DFT results

[rev-vdW-DF2] β-Si3N4(0001) functionalized with NH2 at 6.0/nm² and NH at 6.0/nm², band of the twist of NH2 bonded to Hf and Si (the lower in wavenumber of 2 such; one mode per cell) at the reacting site after the step N-HfCl(NH2)2* + NH3 → N-Hf(NH2)3* + HCl (earlier: HfCl4 binds at N-H and loses Cl as HCl, then NH3 replaces the grafted group's Cl with NH2, releasing HCl (twice)), simulation cell of 1.5 nm² (remark: such values missed their lab check in r2SCAN+rVV10; the product may have lower forms): harmonic frequency = 887 1/cm
[rev-vdW-DF2] clean Mo(110) surface, band of the in-plane vibration of H bonded to three Mo (the higher in wavenumber of 2 such; one mode per cell) at the reacting site before the step Et* + H* → C2H6 (earlier: C2H6 dissociates at a bond to H), simulation cell of 1.1 nm² (remark: such values missed their lab check in r2SCAN+rVV10): harmonic frequency = 847 1/cm
[HSE06 at r2SCAN's lattice] zinc-blende GaAs (F-43m), B on Ga's site next to a vacancy of As, charge +3, C3v symmetry, local vibrational mode: the highest of 2, 2-fold degenerate: ω_harm (64-site cell, 1 k-point) = 631 1/cm
[DFT-r2SCAN] wurtzite gallium nitride (P63mc, no. 186), S_{N}–Vac_{Ga} complex, charge -2, Cs symmetry, local vibrational mode: the 2nd highest of 4, in a phonon gap (remark: its lab check passed, but had no case like this): harmonic vibrational frequency = 401 1/cm, harmonic frequency with ³⁴S substituted for the defect's ³²S = 396 1/cm
[r2SCAN+rVV10] low-cristobalite SiO2(101) (single-silanol coverage: 4.9 nm⁻²), loss peak (mostly the O-H stretch of hydrogen-bonded OH bonded to Si; the lower in wavenumber of 2 such) in the infrared difference spectrum (after less before, reacting groups only, field normal to the surface, 20 cm-1 line width) of the step Hf-O-H* + GaMe3 → Hf-O-GaMe2* + CH4 (earlier: HfCl4 binds at O-H and loses Cl as HCl, then H2O replaces the grafted group's Cl with OH, releasing HCl (three times)), simulation cell of 1.6 nm² (remark: such values missed their lab check in r2SCAN+rVV10; the product may have lower forms): harmonic frequency = 3331 1/cm
[r2SCAN+rVV10] Si0.5Ge0.5(100) with OH on the Si atom and H on the Ge atom of every dimer, alternating sides along the row, band of the antisymmetric Hf-Cl stretch of Cl bonded to Hf (mixed with the motion of the slab's own bonds; 2 modes per cell) at the reacting site after the step O-H* + HfCl4 → O-HfCl3* + HCl, simulation cell of 1.2 nm² (remark: one random arrangement of the alloy; the product may have lower forms; less sure, as it couples to atoms that were held): intensity-weighted mean harmonic frequency = 387 1/cm, harmonic wavenumber after deuteration (H → D) = 388 1/cm
[DFT-r2SCAN] zincblende indium phosphide (F-43m, no. 216), P_{i}, charge -1, C2 symmetry, further mode above the host's phonon bands: the 2nd highest of 3, largest on a P with 4 In as neighbours (remark: may depend on the cell's size and k-points): harmonic vibrational frequency = 358 1/cm
[PBEsol at r2SCAN's lattice] zincblende gallium phosphide, N_{P}–Vac_{P} complex, charge +3, Cs symmetry, local vibrational mode: the 3rd highest of 3: ω_harm (64-site cell, 1 k-point) = 408 1/cm
[rev-vdW-DF2] p(2×2) asymmetric-dimer phase of bare Ge(100), band of the Ge-Cl stretch of Cl bonded to Ge (2 modes per cell) at the reacting site after the step MoO2Cl* → MoO2* + Cl* (earlier: MoO2Cl2 dissociates at its bond to Cl), simulation cell of 1.3 nm² (remark: the product may have lower forms): intensity-weighted mean harmonic frequency = 367 1/cm
[PBEsol at r2SCAN's lattice] wurtzite beryllium oxide (P63mc, no. 186), B_{Be}–B_{Be} complex, charge -2, C1 symmetry, local vibrational mode: the 2nd highest of 2 (remark: its lab check passed, but had no case like this): harmonic vibrational frequency = 1191 1/cm
[r2SCAN+rVV10] otherwise clean Si(001)-2×1 with a top layer of Ge, loss peak (mostly the antisymmetric Si-H stretch of SiH2 bonded to two Ge) in the infrared difference spectrum (after less before, reacting groups only, field normal to the surface, 20 cm-1 line width) of the step SiH2* → SiH* + H* (bridging neighbouring atoms of two dimers in one row (Ge and Ge)), simulation cell of 2.4 nm² (remark: the product may have lower forms): harmonic frequency = 2179 1/cm
[r2SCAN+rVV10] AlN(10-10) surface with each top-layer Al capped by one OH and each top-layer N by one H, band of the bend of OH bonded to Al (the lower in wavenumber of 2 such; one mode per cell) at the reacting site after the step O-H* + MoO2Cl2 → O-MoO2Cl* + HCl, simulation cell of 0.9 nm² (remark: the product may have lower forms): harmonic frequency = 677 1/cm